We ran PET-MAD-S 1.6 (machine-learned potential) on a neutral ruthenium vacancy in ThCr2Si2-type Ru2BaAs2 (25-atom simulation cell, with respect to the elemental phases) and found that its energy of formation is 1.05 eV.
When Cd3HgSTeSe2 (space group Cm) is calculated with DFT (PBEsol), the G_Hill is 14.49 GPa, the Hill-averaged Young's modulus is 39.65 GPa, the frequency of the highest optical mode at Γ in the computed cell is 250.1 cm^-1, the energy of mixing ΔE_mix (reference states: Cd3HgSTe3 and Cd3HgSSe3, both in space group R3m) is 7.545 meV per atom, the ν_VRH is 0.369 and the polycrystalline longitudinal elastic wave velocity vl is 3.360 km s⁻¹.
When MoSi3C4 (space group P3m1) is calculated with DFT (PBEsol), the formation enthalpy is 0.01 eV atom⁻¹.
We ran HSE06 hybrid DFT on a neutral tellurium antisite on the selenium site (6-fold site) in a sheet of ordered Sc2Se1.5Te1.5 (20-atom supercell) and found that its conduction band minimum below the vacuum level is 4.50 eV.
When vacancy-ordered double perovskite ZrCs2I6(111) (d_slab = 13.3 Å) is calculated with DFT (PBE), the calculated Eg^dir is 1.847 eV.
When aluminum substituting for iridium in IrO2 (space group Pa-3, No. 205) (Al doping level: 25%) is calculated with r2SCAN meta-GGA, the mean density of states in a window of roughly ±0.4 eV centred on EF is 0.537 states/eV per atom.
When ordered ZnS0.5Se0.5(010) (space group Cm, No. 8) (d_slab = 3.9 Å) is calculated with DFT (PBEsol), the specific surface energy is 0.35 J/m^2.
When a neutral silicon antisite on the germanium site in ordered Ge1.5Si1.5N4 (space group R-3m, No. 166) (28-atom simulation cell, with respect to the elemental phases) is calculated with PET-MAD-S 1.6+D3(BJ) (machine-learned potential), the energy of formation is -2.64 eV.
When the (010) surface of InGa3As4 (space group Cm) (10.2 Å film) is calculated with DFT (PBE), the conduction band minimum below the vacuum level is 3.94 eV.
We ran DFT (PBE) on a neutral Si-on-Co antisite (site 1 of 2) in Co3NiSi8 (space group Cmmm) (24-atom cell) and found that its mean density of states in a window of roughly ±0.4 eV centred on EF is 0.269 states/eV per atom.
When Sc substituting for Ta in a sheet of TaS2 (under +4% of biaxial strain in its plane, 1 in 12) is calculated with r²SCAN+SOC (remark: doubtful: it includes the strain energy of another functional's geometry), the substitution energy E_sub is -1.44 eV.
We ran PBE+D3(BJ) on a two-dimensional (2D) nanosheet of BiCaS2F (space group P4/nmm, No. 129) (2L) and found that its mean nearest-neighbour (NN) spacing is 2.508 Å, its thickness t measured between outermost atomic centres is 24.57 Å and its average layer-to-layer distance is 13.75 Å.